DFT results

Formula, Symmetry, Case, Method, Result
ScLiRb2H6, "Fm-3m, cubic", -, DFT (PBEsol), volumetric mass density 2.598 g cm⁻³; nearest-neighbor distance averaged over all atoms 2.217 Å; a-axis lattice constant 8.364 Å; average nearest-neighbor distance at the 4-coordinate Sc site 2.011 Å
Rh2MnSO8, "P2/m, monoclinic", -, MACE-MPA-0 (machine-learned potential), min. optical phonon freq. at Γ (imag. as negative) 65.54 cm-1
NiPdCs2H6, "P-3m1, trigonal", -, MACE-MPA-0 (machine-learned potential), c44 3.71 GPa; ν_VRH 0.342; longitudinal wave velocity of the polycrystalline aggregate 3.243 km s⁻¹; shear sound speed (polycrystalline) 1.588 km s⁻¹; Debye temperature Θ_D from the average sound velocity 209.7 K
ordered Mg0.5Cd0.5SnO3, "R3, rhombohedral", -, DFT (PBEsol), CBM effective mass 0.23 m₀
strontium zirconate (SrZrO3), "Cmcm, orthorhombic", "[100], [001] shear strain component = +5.4%", r²SCAN0, theoretical electronic band gap 6.14 eV
NiCo2Si2, "P3m1, trigonal", -, OFR2, DOS within ~0.2 eV of E_F 0.757 states/eV per atom; spin polarisation of the electronic states near the Fermi level -40.57 %; maximum local spin moment 1.650 Bohr magnetons
Ag2F3, "P4/mmm, tetragonal", -, MGGAC, theoretical electronic band gap 0.00 eV
VAg3Sc3Te8, "R-3m, rhombohedral", external pressure of 3 GPa, DFT (PBEsol), DOS within ~0.4 eV of E_F 0.402 states/eV per atom; spin polarisation of the electronic states near the Fermi level 47.08 %; maximum local spin moment 1.788 Bohr magnetons